Computed values

crystal	symmetry	case	method	result
Mg4ZnO5	I4/m	N on O's site	the study of a defect in HSE06 (with r²SCAN's lattice and size correction)	HSE06 donor charge transition level below the conduction band minimum 4.34 eV; defect acceptor ionization energy EA − EV calculated with HSE06 1.73 eV; min(ET − EV, EC − ET) for the deepest defect level in HSE06 1.73 eV
ZnTe	No. 216	Hᵢ	the study of a defect in HSE06 (with r²SCAN's lattice and size correction)	HSE06 donor charge transition level below the conduction band minimum 1.03 eV; defect acceptor ionization energy EA − EV calculated with HSE06 1.20 eV; min(ET − EV, EC − ET) for the deepest defect level in HSE06 1.03 eV; formation energy of interstitial H⁺ at the valence band maximum (HSE06, relative to H₂ gas) 1.18 eV
Th₃Pt₃Sb₄	No. 220	V_Sb	the study of a defect in HSE06 (on r²SCAN's structures)	HSE06 donor charge transition level below the conduction band minimum 0.66 eV; defect acceptor ionization energy EA − EV calculated with HSE06 0.86 eV; min(ET − EV, EC − ET) for the deepest defect level in HSE06 0.66 eV
CuAlSi₂N₄	No. 7	Ni_Si	the study of a defect in HSE06 (with r²SCAN's lattice and size correction)	HSE06 donor charge transition level below the conduction band minimum 3.56 eV; defect acceptor ionization energy EA − EV calculated with HSE06 0.57 eV; min(ET − EV, EC − ET) for the deepest defect level in HSE06 1.82 eV
Ti₂SnO₆	No. 15	Hᵢ	the study of a defect in HSE06 (with r²SCAN's lattice and size correction)	HSE06 donor charge transition level below the conduction band minimum 0.43 eV; min(ET − EV, EC − ET) for the deepest defect level in HSE06 0.43 eV; formation energy of interstitial H⁺ at the valence band maximum (HSE06, relative to H₂ gas) -2.45 eV
ZnAl₆As₄Se₄	No. 6	Be_Al	the study of a defect in HSE06 (with r²SCAN+rVV10's lattice and size correction)	HSE06 donor charge transition level below the conduction band minimum 2.07 eV; defect acceptor ionization energy EA − EV calculated with HSE06 0.43 eV; min(ET − EV, EC − ET) for the deepest defect level in HSE06 0.43 eV
CuAl5O8	F-43m	interstitial H	the study of a defect in HSE06 (with r²SCAN's lattice and size correction)	HSE06 donor charge transition level below the conduction band minimum 1.60 eV; defect acceptor ionization energy EA − EV calculated with HSE06 1.86 eV; min(ET − EV, EC − ET) for the deepest defect level in HSE06 1.17 eV; formation energy of interstitial H⁺ at the valence band maximum (HSE06, relative to H₂ gas) 1.24 eV
Cu₄Ga₃AlTe₈	No. 81	Hᵢ	the study of a defect in HSE06 (with r²SCAN+rVV10's lattice and size correction)	HSE06 donor charge transition level below the conduction band minimum 1.04 eV; defect acceptor ionization energy EA − EV calculated with HSE06 0.54 eV; min(ET − EV, EC − ET) for the deepest defect level in HSE06 0.54 eV; formation energy of interstitial H⁺ at the valence band maximum (HSE06, relative to H₂ gas) 1.57 eV